{"formula": "orthorhombic BaLaON", "sg": "No. 29", "xc": "r2SCAN meta-GGA", "powder d [pm/V]": 11.9, "largest d with pump and harmonic polarised alike [pm/V]": 18.0, "Miller ratio [pm/V]": 0.195}
{"formula": "orthorhombic Rb2S5", "sg": "No. 19", "xc": "r2SCAN meta-GGA", "powder d [pm/V]": 1.77, "largest d with pump and harmonic polarised alike [pm/V]": 2.42, "Miller ratio [pm/V]": 0.070}
{"formula": "tetragonal B2SeS2", "sg": "No. 109", "xc": "r2SCAN meta-GGA", "powder d [pm/V]": 3.21, "largest d with pump and harmonic polarised alike [pm/V]": 4.00, "Miller ratio [pm/V]": 0.023}
{"formula": "orthorhombic BiTaO4", "sg": "No. 30", "xc": "r2SCAN meta-GGA", "powder d [pm/V]": 3.33, "largest d with pump and harmonic polarised alike [pm/V]": 5.44, "Miller ratio [pm/V]": 0.037}
{"formula": "tetragonal Ga2Te3", "sg": "No. 109", "xc": "r2SCAN meta-GGA", "powder d [pm/V]": 7.47, "largest d with pump and harmonic polarised alike [pm/V]": 10.4, "Miller ratio [pm/V]": 0.031}
{"formula": "orthorhombic BeSnAsP", "sg": "No. 24", "xc": "r2SCAN meta-GGA", "powder d [pm/V]": 31.4, "largest d with pump and harmonic polarised alike [pm/V]": 42.8, "Miller ratio [pm/V]": 0.035}
{"formula": "MgCd2Te3", "sg": "Cc", "xc": "r2SCAN meta-GGA", "powder d [pm/V]": 32.0, "largest d with pump and harmonic polarised alike [pm/V]": 44.6, "Miller ratio [pm/V]": 0.199}
{"formula": "high-temperature cubic RbClO4", "measured": "RbClO4 (orthorhombic): refractive index 1.4701 (at 589 nm, single value)", "xc": "r2SCAN meta-GGA", "powder d [pm/V]": 0.37, "largest d with pump and harmonic polarised alike [pm/V]": 0.51, "refractive index": 1.437, "Miller ratio [pm/V]": 0.309}
{"formula": "Al3AsTe3", "sg": "Cm", "xc": "r2SCAN meta-GGA", "powder d [pm/V]": 35.9, "largest d with pump and harmonic polarised alike [pm/V]": 58.5, "Miller ratio [pm/V]": 0.116}
{"formula": "KNO2", "sg": "Cm", "xc": "r2SCAN meta-GGA", "powder d [pm/V]": 0.73, "largest d with pump and harmonic polarised alike [pm/V]": 1.16, "Miller ratio [pm/V]": 0.632}
{"formula": "C5H8LiNO4", "sg": "P1", "xc": "r2SCAN meta-GGA", "powder d [pm/V]": 0.83, "largest d with pump and harmonic polarised alike [pm/V]": 1.50, "Miller ratio [pm/V]": 0.230}
{"formula": "potassium struvite (KMgPO4·6H2O)", "xc": "r2SCAN meta-GGA", "powder d [pm/V]": 0.51, "largest d with pump and harmonic polarised alike [pm/V]": 0.85, "Miller ratio [pm/V]": 0.273}